DFT results

According to WC, rock-salt InN in Fm-3m (-1.6% biaxial strain in the (001) plane) has a near-Fermi-level density of states (DOS, window half-width ≈ 0.2 eV) of 0.023 states/eV per atom, a strain-induced change in total energy of 6.696 meV/atom and an average in-plane stress (tensile positive) of -5.518 GPa.
According to SevenNet-l3i5 (machine-learned potential), AsCl4Rb in C2 (remark: doubtful: it relaxed to a cell whose proportions differ from the given one's by over 8%; without LO-TO splitting) has a highest phonon wavenumber at q = 0 (without LO–TO splitting) of 363 cm-1.
According to GGA-PBEsol, corundum-type In2O3 in R-3c (+4.5% shear strain between [1-100] and [11-20]) has an electron band mass of 0.15 m₀. In experiments on unstrained In2O3 (Ia-3), the electron mass is 0.3 m_e (crystalline).
At the SOGGA level, Gd2S2Te in P-3m1 shows a formation energy per atom of -1.88 eV/atom.